Computed values

Compound  Symmetry  Method  Remark  Static ε_r  experiment
B1 RbCl  -  PBE+D3  -  5.1  static permittivity = 4.91 (single crystal, 298 K)
CdGeP₂ chalcopyrite  -  r2SCAN  -  13.2  static permittivity = 12.02 (chalcopyrite)
barium titanium oxide (BaTi₄O₉)  No. 59  LDA  -  49.6  static permittivity = 40 (ceramic, 298 K)
CdI2-type CoBr₂  -  B3LYP  it relaxed far from the starting structure  4.7  -